First-principles data

crystal	symmetry	case	theory	result
coloradoite (HgTe)	-	under biaxial strain of -1.5% in the (001) plane	MACE-MPA-0 (machine-learned potential)	strain energy per atom 2.042 meV atom⁻¹; mean in-plane normal stress in the tension-positive convention -0.589 GPa
RuAl2	Fddd	+0.75% uniaxial strain along [010]	DFT (PBEsol)	strain energy per atom 0.689 meV atom⁻¹; longitudinal stress in uniaxial tension (+) or compression (−) 2.243 GPa
cubic Cu₃N	-	under biaxial strain of +2.4% in the (110) plane	MS-B86bl	strain energy per atom 4.025 meV atom⁻¹; mean in-plane normal stress in the tension-positive convention 2.799 GPa
tetragonal HfO₄Zr	#119	under biaxial strain of +0.75% in the (001) plane	PET-MAD-S 1.6 (machine-learned potential)	strain energy per atom 1.339 meV atom⁻¹; mean in-plane normal stress in the tension-positive convention 2.013 GPa